When a neutral Te-site vacancy in Cd1 Se1 Sn1 Te1 (space group R3m) (cell size N_atoms = 28) is calculated with r2SCAN+D3(BJ), the mean density of states in a window of roughly ±0.4 eV centred on E_F is 0.223 states/eV per atom. We ran PET-OMat-S (machine-learned potential) on magnesium copper phosphide (MgCuP) (space group F-43m) and found that its formation enthalpy is -0.38 eV per atom.